{"compound": "triclinic MgGaAlSeSTe₂", "space_group": "P1", "system": "+1.5% biaxial strain in the (010) plane", "method": "r²SCAN", "remark": "doubtful: two programs disagree under PBEsol", "shortest distance from Ga to its first shell of neighbours [Å]": 2.334}